Q: What does r2SCAN give for Ni4ZnGa [#38]?
A: The mass density is 9.09 g/cm³, the decomposition energy ΔE_d (compound minus competing phases) is 43 meV per atom, the cohesive energy is 4.05 eV atom⁻¹ and the DOS at E_F is 0.65 per eV per atom.

Task: estimate the PBE result for La3Ge3Br2 [C2/m].
Answer: mass density 5.92 g/cm³, decomposition energy ΔE_d (compound minus competing phases) -15 meV per atom, cohesive energy 4.58 eV atom⁻¹ and DOS at E_F 0.30 per eV per atom

Q: What does r2SCAN+U give for Ce3Th2O10 [#12]?
A: The mass density is 8.31 g/cm³ and the decomposition energy ΔE_d (compound minus competing phases) is 7 meV per atom.

Task: estimate the r2SCAN result for La2SnGe2 [#127].
Answer: mass density 6.76 g/cm³, decomposition energy ΔE_d (compound minus competing phases) -9 meV per atom, cohesive energy 4.65 eV atom⁻¹ and DOS at E_F 0.43 per eV per atom

Experimentally, B5H9 (I4mm) has a density of 0.76 g/cm³ (tetragonal, single crystal).
Q: What does r2SCAN+rVV10 give for pentaborane(9) (B5H9) [#107]?
A: The mass density is 0.82 g/cm³ and the cohesive energy is 3.80 eV atom⁻¹.

Experiment gives K2CuF4 (phase not stated) a density of 3.29 g/cm³.
Q: What does r2SCAN give for potassium tetrafluorocuprate(II) (K2CuF4) [#64]?
A: The mass density is 3.35 g/cm³, the decomposition energy ΔE_d (compound minus competing phases) is -6 meV per atom and the cohesive energy is 3.86 eV atom⁻¹.

Task: estimate the r2SCAN result for GdIr4Si [#65].
Answer: mass density 15.82 g/cm³, decomposition energy ΔE_d (compound minus competing phases) 75 meV per atom, cohesive energy 6.84 eV atom⁻¹ and DOS at E_F 0.48 per eV per atom

Task: estimate the r2SCAN result for YMnAl [#38].
Answer: mass density 4.71 g/cm³, decomposition energy ΔE_d (compound minus competing phases) 24 meV per atom, cohesive energy 4.01 eV atom⁻¹ and DOS at E_F 0.62 per eV per atom